{"formula": "wurtzite ZnO", "sg": "P6₃mc, No. 186", "case": "In-for-Zn substitution complexed with an Ag-for-Zn substitution, charge +1, spin 1/2, about C1 symmetry, nucleus: Ag with 4 O at 2.06 to 2.38 Å, part of the defect and with the most spin", "xc": "r2SCAN on HSE06 geometries", "remark": "transition-metal guests' couplings missed their lab check; the orbital term is left out, and may be large", "isotropic ¹⁰⁷Ag hyperfine coupling a [MHz]": 28.4, "axial ¹⁰⁷Ag hyperfine coupling b (A∥ = a + 2b) [MHz]": 20.9}